crystal & symmetry & system & theory & remark & result \\
\hline
AsMe3 adsorbed on α-cristobalite SiO2(101) with 4.9 single silanols per nm² & - & coverage 0.61 per nm², intact & r2SCAN+rVV10 & - & smallest interatomic distance between non-bonded adsorbate As and surface H atoms 2.33 angstrom; largest Δd(As-C) on adsorption -0.013 angstrom \\
the gas-phase dissociative ionization e⁻ + ScCl2(OMe) → ScCl(OMe)⁺ + Cl + 2 e⁻ & - & - & B2GP-PLYP-D3(BJ)//ωB97X-D3(BJ) & not checked against measurements & thermochemical threshold at 0 K 11.62 eV \\
a-InGaZnO4 obtained at a quenching rate of 3 K ps⁻¹ & - & O atom (bonded to 1 In and 2 Ga; 3.10 Å from the defect) at an O vacancy (charge +2; the missing O was bonded to 1 In, 1 Ga and 1 Zn; nearest metals Zn at 2.3 Å, Zn at 2.8 Å, Ga at 3.0 Å, Ga at 3.0 Å and In at 3.2 Å) & LAK on r2SCAN geometries & such values missed their lab check; a learned potential made the glass & C_Q(¹⁷O) 4.76 MHz \\
CaPd2P2 & No. 139 & r2SCAN lattice parameters and atomic positions & r²SCAN & - & ballistic conductance per unit area across the (001) plane 0.661 ×10¹⁵ S/m²; ballistic conductance per unit area across the (100) plane 0.486 ×10¹⁵ S/m²; ballistic conductance per unit area across the (110) plane 0.501 ×10¹⁵ S/m²; ballistic conductance per unit area across the (101) plane 0.534 ×10¹⁵ S/m²; ballistic conductance per unit area across the (111) plane 0.516 ×10¹⁵ S/m² \\
substitutional aluminum on the hafnium site in a monoclinic HfO2(010) capacitor with two Mo(110) electrodes and 5.6 extra oxygen atoms per square nanometer & - & N = 9.4×10¹³ cm⁻², m-HfO2 site coordinated to 7 O, 5.4 Å from the electrode's outermost plane at interface 1 & LAK & one site in one model & defect charge state q at the Fermi level of the electrode -1 e; Bader electron transfer from the defect to the electrode -0.39; Q_Bader(Al) 2.60 e \\
elementary step Mo(NH3)Cl* → Mo(HCl)(NH2)* on β-Mo2N(001) with Mo/N termination & - & - & rev-vdW-DF2 & this method puts whole depositions too far uphill & reaction energy at infinite separation of the adsorbed species 1.58 eV \\
HfSiO4 & I41/amd & Al on Si's site, net spin 1 μB at charge 0 and 0 μB at charge -1 & r²SCAN & the same atoms are lower as another defect; this method missed its lab check & acceptor ionization energy (1-/0) 0.15 eV; (1-/0) defect level below the bottom of the conduction band 5.84 eV \\
O₂Ge-back-bonded Ge dangling bond near the GeO2/Ge(001) interface of model 2 & - & 1.1 Å into the amorphous GeO2 from interface 1, total charge 0, reaction: Ge• + H2 → Ge-H + H & RPBE & one path at one site in one model; the products have a lower arrangement; not checked against measurements & energy of the final state with respect to the neutral dangling bond plus free H2 1.89 eV \\
gas-phase reaction VO(OtBu)3 → VO(OH)(OtBu)2 + Me2C=CH2 & - & - & ωB97M(2)//PBE0-D3(BJ) & not checked against measurements & HTS − H_reactants at 298 K, single step 223.0 kJ/mol \\
gas-phase reaction BHF2 → BF + HF & - & - & transition-state theory on r2SCAN-D4//PBE0-D3(BJ) with Lindemann falloff & the same calculation in ωB97M-V missed its lab check on main-group rates & common logarithm of the gas-phase rate coefficient in s⁻¹ at 300 °C, N2 pressure 100 Pa -25.7 \\
reaction of aqueous [SnF(H2O)3]⁺ with F⁻ yielding dissolved [SnF2(H2O)] plus 2 H2O & - & - & ωB97M-V/SMD//B3LYP-D4 with 12 explicit outer waters & this method missed its lab check; the method's mean absolute error on like measurements is 1.8 log units & log stability constant (log₁₀ K) at 25 °C 2.8; standard Gibbs free energy change for the reaction at 25 °C -16.0 kJ/mol \\
Ti2Rh & No. 139 & r2SCAN lattice parameters and atomic positions & r2SCAN + SOC + Boltzmann transport with a constant relaxation time & the same calculation in r2SCAN missed its lab check on Hall coefficients for a constant mean free path & ordinary Hall coefficient for B ∥ a and ωcτ ≪ 1 at 295 K (RH < 0 for electrons) -0.607 ×10⁻¹⁰ m³/C; ordinary weak-field Hall coefficient at 295 K with the field along the c axis (negative for electron-like carriers) 4.43 ×10⁻¹⁰ m³/C; direction-averaged ordinary low-field Hall coefficient RH at 295 K (negative for electrons) 1.07 ×10⁻¹⁰ m³/C \\
gaseous AsF2Br & - & name: bromodifluoroarsine & binary-encounter-Bethe (BEB) theory on Hartree-Fock orbitals with an ωB97M-V threshold & not checked against measurements & electron-impact total ionization cross section (TICS) at 100 eV 8.19 Å²; electron-impact total ionization cross section (TICS) at 200 eV 6.76 Å²; electron-impact total ionization cross section (TICS) at 500 eV 4.12 Å²; electron-impact total ionization cross section (TICS) at 1000 eV 2.54 Å² \\
dissociative electron ionisation of an isolated OsO2Cl2 molecule into OsOCl2⁺, atomic oxygen and 2 outgoing electrons & - & - & CCSD(T)//ωB97X-D3(BJ) & not checked against measurements; some of this molecule's thresholds have a large triples correction & thermochemical threshold at 0 K 13.93 eV \\
polar orthorhombic (Pca21) Hf0.5Zr0.5O2 with Ga on 6.25% of the cation sites and compensating vacancies on 1.56% of the O sites & - & (111) film at +1% biaxial strain, one quasi-random Hf15Zr15Ga2O63 cell, uniform polarization reversal with oxygen crossing the cation planes, through Pbcm & PBEsol & not checked against measurements & barrier height for polarization switching 149.3 meV per formula unit; E_reversed − E_initial (dopants fixed in place) 8.8 meV per formula unit; Psp (half the switching charge along c) 71.7 μC/cm2 \\
second transition state in the aqueous cleavage of the Si-O bond of Si(OH)2(O⁻)-OSiH3 (a cluster model of SiO2 in an alkali) by acid hydrolysis with H3O⁺ & - & 3 further explicit waters, etchant at 1 mol/L, associative path; at this point: 2 H transfers & B3LYP-D4/C-PCM & - & Si–O distance to the leaving group 1.755 angstrom; imaginary frequency magnitude 674 cm^-1 \\